DFT results

ferroelectric orthorhombic (Pca2_1) Hf0.5Zr0.5O2(001) sandwiched between IrAl(110) electrodes under short-circuit conditions, 8 cation planes thick, ordered alloy, CsCl-type IrAl strained to fit the film, abrupt single-domain model, polarization counted from cubic fluorite, at the interface that the polarization points away from by r²SCAN+rVV10 (remark: not checked against measurements) => distance from the film's outermost cations to the electrode's first plane 2.75 Å, buckling of the electrode's first plane 0.43 Å, Bader charge of the nearer half of the electrode 3.64 e/nm², mean Bader charge of the film's outermost O -1.39 e, greatest height of the film's O beyond its outermost cations 1.42 Å
bare (010) surface of NiSi (space group Pnma, b < a and b < c), surface Si atom (bonded to 4 Ni and Si, and to O of the adsorbate; 0.1 Å above the adsorbate-free surface's top heavy atom) beside reacted SOCl2 (split into OS (on Ni and Si) and 2 × Cl (on Si)), adsorbed at an areal density of 0.89/nm² by r²SCAN+rVV10 (remark: the thin slab distorts; the surface is metastable, as it has a lower form; other products may be lower) => shortest bond length Si-Ni 2.27 Å, longest bond length Si-Ni 2.45 Å, bond length Si-Si 2.53 Å, bond length Si-O (to the adsorbate) 1.69 Å
amorphous HfO2 on an amorphous In2O3 substrate, O atom (bonded to 3 Hf at 1.95 to 2.63 Å; 1.7 Å into the amorphous HfO2 from the interface) in a stack by PBEsol ΔSCF on HSE06 geometries (remark: atoms' shifts narrowly missed their lab check; one small model of the interface; includes this model's interface dipole) => core-level O 1s binding-energy shift (relative to the mean line inside the amorphous In2O3) -0.38 eV, initial-state part of the O 1s shift (relative to the mean line inside the amorphous In2O3) -0.76 eV, final-state (screening) part of the O 1s shift (relative to the mean line inside the amorphous In2O3) 0.38 eV
the reaction CHCHCHCHCHC* + O* → CCHCHCHCHC* + OH* on Rh(111) by r²SCAN+rVV10//rev-vdW-DF2 (remark: the same calculation in rev-vdW-DF2 missed its lab check; the slab's lower magnetic state isn't used) => activation barrier from the separately adsorbed reactants 1.44 eV
gas-phase reaction TeMe(NMe2) → TeMe + NMe2 by ωB97M(2)//PBE0-D3(BJ) (remark: not checked against measurements; spin-orbit coupling is treated only roughly) => bond dissociation enthalpy at 298 K 179.1 kJ/mol
unsupported 6-cation-layer (001) slab cleaved from ferroelectric o-Hf0.5Zr0.5O2 (Pca21), polar axis c, Hf and Zr in alternate planes, with 2 × (OH⁻ added on the positive face and H⁺ added on the negative face) per 26 Å² cell, faces named by its polarization as cut by PBEsol on r²SCAN+rVV10 geometries (remark: not checked against measurements; the film left that phase as it relaxed, and what it became depends on the search; sensitive to the arrangement of H) => vacuum level at the polarization's positive face minus that at its negative face 0.00 eV
ScNiSi3 (Cmmm, No. 65), relaxed using the r2SCAN functional, c the shortest axis and b the longest by HSE06 + Boltzmann transport with a constant mean free path (remark: the same calculation in r2SCAN missed its lab check; a component's sign depends on the scattering that is assumed; so anisotropic that a polycrystal's value can lie far from the mean) => ordinary weak-field Hall coefficient at 295 K (negative if electron-like) (field along a) -1.60 ×10⁻¹⁰ m³/C, ordinary weak-field Hall coefficient at 295 K (negative if electron-like) (field along b) 4.17 ×10⁻¹⁰ m³/C, ordinary weak-field Hall coefficient at 295 K (negative if electron-like) (field along c) -3.38 ×10⁻¹⁰ m³/C, ordinary weak-field Hall coefficient at 295 K (negative if electron-like) (averaged over directions) -0.268 ×10⁻¹⁰ m³/C
α-quartz SiO2 (P3221), Mg on Si's site next to N on O's site, charge +1, spin 1, about C1 symmetry, nucleus: Mg with 4 O at 1.84 to 2.19 Å, part of the defect, 3.49 Å from the atom with the most spin by DD-PBE0 on HSE06 geometries => quadrupole coupling eQVzz/h of ²⁵Mg 22.3 MHz, net spin on the atom (in its Voronoi cell) 0.000 electrons